First-principles data

At the PBE level, the (110) facet of rock-salt TiN (space group Fm3̄m) (4.5 Å slab) shows a mean distance to the closest neighbouring atom of 2.063 angstrom, a film thickness (nucleus to nucleus) of 2.959 angstrom and a shortest interatomic contact of 2.017 angstrom.